At the DFT-PBEsol level, the (11-20) face of Hf4AuZnC2 [P-6m2] (4.9 Å thick film) shows a mean density of states in a window of roughly ±0.2 eV centred on E_F of 0.786 states/eV per atom.
According to HSE12, the (010) face of HfZr2MoC4 [C2/m] (8.1 Å thick film) has a work function φ of 3.27 eV.
According to DFT-HSE06, a neutral Rb-on-Au antisite in RbMgAuTe2 [C2/m] (30-atom cell) has a calculated maximum gap around the Fermi energy of 2.520 eV and a calculated energy gap between occupied and unoccupied states of 2.520 eV.
At the DFT-PBEsol level, the (100) face of CaPd2SiP [I4mm] (8.2 Å thick film) shows a surface energy of 1.25 J m-2.
At the r2SCAN+D3(BJ)-ATM level, a Zn substitutional on Ag (ZnAg) in Ag2GeSTe2 [Cm] (substituted fraction x = 1/12) (remark: doubtful: it includes the strain energy of another functional's geometry) shows a substitutional energy of -0.76 eV.
At the DFT-PBEsol level, the (11-20) face of LaRuSbO6 [P312] (5.3 Å thick film) (remark: doubtful) shows a work function φ of 5.34 eV.
At the DFT-HSE06 level, the (110) face of MnO2 [I4/m] (6.9 Å thick film) (remark: not the ground state) shows an IP of 8.46 eV.
At the DFT (LDA) level, the neutral H interstitial (H_i) in Hf3Rh2Al3 [P-62m] (24-atom cell, μ_i = μ_i(pure element)) (remark: doubtful: it includes the strain energy of another functional's geometry) shows a defect formation enthalpy ΔH_f of -0.46 eV.
At the rMS-RPBEl level, the (10-11) surface of PdCu2Sn4 [R-3m] (3.7 Å film) shows a work function φ of 4.36 eV.
According to DFT (LDA), a Pb substitutional on Li (PbLi) in Li4Ca2MgSi2N6 [C2/m] (substituted fraction x = 1/12) has a total magnetization of the cell of 1 μ_B and a highest spin moment of any atom of 0.336 μ_B.
According to SG4, S substituting for Se (site 1 of 4) in TaSe2 [P-6m2] (1 in 24) has a mean density of states in a window of roughly ±0.4 eV centred on E_F of 0.663 states/eV per atom.
According to r2SCAN+D4, a Cd substitutional on Zn (CdZn) (site 1 of 3) in CaZn11 [I4_1/amd] (substituted fraction x = 1/22) has a substitutional energy of 0.05 eV.